With r2SCAN, we obtain for C on O's site next to Sr on Hf's site in monoclinic HfO2 [P21/c] (in its lowest form at each charge) (remark: the pair may not be bound; the supercell may bias an open shell's anisotropy; not checked against measurements) a P_min (q = -3, EF at VBM), lowest principal value of the elastic dipole tensor Pij (P > 0 for expansion) of 20.9 eV, an intermediate principal double-force moment of the defect (elastic dipole, positive = expansive), charge -3, Fermi level at the top of the valence band of 28.5 eV and a most positive principal value of the elastic dipole tensor for charge state -3, Fermi level pinned at the VBM (positive for an expansive defect) of 37.9 eV.
Calculations on the (V_{O}–Ta_{Zr}) defect complex in monoclinic zirconium dioxide [P21/c] (in its lowest form at each charge) with r2SCAN (remark: not checked against measurements) yield a P_min (q = -1, EF at VBM), lowest principal value of the elastic dipole tensor Pij (P > 0 for expansion) of -7.9 eV, an intermediate principal double-force moment of the defect (elastic dipole, positive = expansive), charge -1, Fermi level at the top of the valence band of -5.0 eV and a most positive principal value of the elastic dipole tensor for charge state -1, Fermi level pinned at the VBM (positive for an expansive defect) of -0.7 eV.
Calculations on the (Na_{i}–C_{O}) defect complex in low quartz (silicon dioxide) (in its lowest form at each charge) with r2SCAN (remark: not checked against measurements) yield a P_min (q = -1, EF at VBM), lowest principal value of the elastic dipole tensor Pij (P > 0 for expansion) of 2.2 eV, an intermediate principal double-force moment of the defect (elastic dipole, positive = expansive), charge -1, Fermi level at the top of the valence band of 5.8 eV and a most positive principal value of the elastic dipole tensor for charge state -1, Fermi level pinned at the VBM (positive for an expansive defect) of 10.9 eV.
Calculations on the (O_{i}–Ge_{Al}) defect complex in α-aluminum oxide (in its lowest form at each charge) with DD-r²SCAN (remark: the pair may not be bound; not checked against measurements) yield a P_min (q = +1, EF at VBM), lowest principal value of the elastic dipole tensor Pij (P > 0 for expansion) of 10.9 eV, an intermediate principal double-force moment of the defect (elastic dipole, positive = expansive), charge +1, Fermi level at the top of the valence band of 15.2 eV and a most positive principal value of the elastic dipole tensor for charge state +1, Fermi level pinned at the VBM (positive for an expansive defect) of 20.4 eV.